FeTaGe (space group No. 62) by r²SCAN => computed band gap 0.00 eV
Ga3NiBa(100) slab (space group No. 107), 11.0 Å thick film by r2SCAN+rVV10 => computed band gap 0.00 eV
IrB2 (space group Pmmn), (100) surface, 4.7 Å film by PBEsol => computed band gap 0.00 eV
BeZnSn2As4 (space group I-42m) by HSE06 => computed band gap 0.82 eV
Ni2PdTi3 (space group No. 123) by PBEsol => computed band gap 0.00 eV
CaAlSiH (space group P3m1), (11-20) surface, 6.2 Å film by HSE06 => computed band gap 0.89 eV
Al3Rh (space group No. 194) by HISS => computed band gap 0.00 eV
PbIn2HgI2Cl2 (space group No. 8) by PBEsol => computed band gap 0.99 eV
Ca5SrO6 (space group No. 12) by HSE06 => computed band gap 5.19 eV
RhZnLaGe2(100) slab (space group No. 119), 8.3 Å thick film by r2SCAN+SOC => computed band gap 0.00 eV
AlBaAsPO8 (space group No. 156) by HSE06 => computed band gap 0.00 eV
CoSi(100) slab (space group No. 62), 7.9 Å thick film by PBEsol => computed band gap 0.00 eV